DFT (r2SCAN) gives TaPd [P4/nmm] a tantalum 5d density of states at the Fermi energy per eV per tantalum atom of 0.58 and a palladium 4d density of states at the Fermi energy per eV per palladium atom of 0.13.

DFT (r2SCAN) predicts that Hf3 Ti2 Zn3 [#71] has a hafnium 5d density of states at the Fermi energy per eV per hafnium atom of 0.65, a titanium 3d density of states at the Fermi energy per eV per titanium atom of 0.62 and a zinc 3d density of states at the Fermi energy per eV per zinc atom of 0.012.

DFT (r2SCAN) gives CrCoAl5 [P4/mmm] a chromium 3d density of states at the Fermi energy per eV per chromium atom of 0.62, a cobalt 3d density of states at the Fermi energy per eV per cobalt atom of 0.62 and an aluminum 3p density of states at the Fermi energy per eV per aluminum atom of 0.18.

DFT (r2SCAN) predicts that Hf1 Sc2 Ti1 Zr4 [#123] has a scandium 3d density of states at the Fermi energy per eV per scandium atom of 0.87, a hafnium 5d density of states at the Fermi energy per eV per hafnium atom of 0.89, a zirconium 4d density of states at the Fermi energy per eV per zirconium atom of 1.30 and a titanium 3d density of states at the Fermi energy per eV per titanium atom of 1.10.